ordered As2S1.5Se1.5, neutral vacancy on the Se sublattice (site 3 of 3) in a sheet, simulation box of 30 atoms by DFT (PBE) (remark: doubtful) -> ionisation energy 5.2 eV
ordered PbS0.5Se0.5 [P4/nmm, tetragonal], (100)-oriented surface, slab thickness = 6.4 Å by HSE06@PBE -> ionisation energy 4.8 eV
alpha-silver aluminum oxide, (11-20)-oriented surface, slab thickness = 8.7 Å by DFT (r2SCAN) -> ionisation energy 5.4 eV
HfZrO3Te, neutral O vacancy (site 3 of 3) in a sheet, 24-atom cell by WC (remark: doubtful) -> ionisation energy 4.5 eV
alumotantite (aluminium tantalate), (010)-oriented surface, slab thickness = 5.6 Å by DFT (PBE) -> ionisation energy 7.5 eV
ordered Ge0.75Si0.25 [Imm2, orthorhombic], (010)-oriented surface, H-terminated 6.5 Å slab by DFT (PBEsol) -> ionisation energy 4.5 eV
zinc(II) oxide, slab cut parallel to the (110) plane, thickness ~10 Å, Mg replacing the outermost Zn atoms by DFT (PBE) -> ionisation energy 5.2 eV
AuNaSe [P63/mmc, hexagonal], (11-20)-oriented surface, slab thickness = 6.6 Å by DFT (PBEsol) -> ionisation energy 5.1 eV
ordered Mg0.25Cd0.75Se0.5Te0.5 [P3m1, trigonal], (11-20)-oriented surface, slab thickness = 4.5 Å by DFT (PBE) -> ionisation energy 5.8 eV
GaInScN3 [P3m1, trigonal], (11-20)-oriented surface, slab thickness = 9.5 Å by DFT (PBEsol) -> ionisation energy 4.5 eV
silicon diphosphide [Pbam, orthorhombic], ultrathin sheet, thickness of 3 layers by r2SCAN+D3(BJ) -> ionisation energy 5.3 eV
AlN [Fm-3m], (110) surface, 21.5 Å film by DFT (PBEsol) -> ionisation energy 4.6 eV [experiment: AlN (P63mc): ionisation energy = 9.5 eV (air-exposed epitaxial film, unchanged after sputter and anneal, synchrotron ARUPS)]
ordered Ga0.75Al0.25P0.25As0.75 [Cm, monoclinic], (010)-oriented surface, slab thickness = 6.0 Å by DFT (PBEsol) -> ionisation energy 5.2 eV
scheelite-type silver perrhenate, (001)-oriented surface, slab thickness = 5.8 Å by DFT (PBE) -> ionisation energy 7.4 eV
In4NP3 [R3m, rhombohedral], (11-20)-oriented surface, slab thickness = 10.2 Å by DFT (r2SCAN) -> ionisation energy 5.4 eV
PbHgTe2 [R3m], sheet, 1 layer by optB86b-vdW (remark: doubtful) -> ionisation energy 5.3 eV
SnO [Pnma], sheet, 3 layers by rVV10 -> ionisation energy 5.1 eV [experiment: SnO (P4/nmm): ionisation energy = 4.65 eV (film, p-type, measured in air, photoelectron spectroscopy in air)]
rutile HfO2 [P42/mnm], (001) surface, 11.3 Å film by DFT (PBE) -> ionisation energy 5.5 eV
r-boron nitride [R3m, rhombohedral], ultrathin sheet, 1 layer thick by rVV10 -> ionisation energy 5.8 eV
ReVS3Te [Pmn21], sheet, 2 layers by PBE+rVV10L (remark: doubtful) -> ionisation energy 3.9 eV
chromium(III) oxychloride [Pmmn, orthorhombic], ultrathin sheet, 1 layer thick by rev-vdW-DF2 -> ionisation energy 5.8 eV
BiSb3Se6 [Cm, monoclinic], ultrathin sheet, thickness of 2 layers by rev-vdW-DF2 -> ionisation energy 5.5 eV
ordered Si0.5Ge0.5 [Pmma, orthorhombic], (100)-oriented surface, H-terminated 9.9 Å slab by HSE03 -> ionisation energy 4.8 eV
Al2GaAs3 [I-4m2], (100) surface, 8.0 Å film by hybrid DFT (HSE06) -> ionisation energy 5.7 eV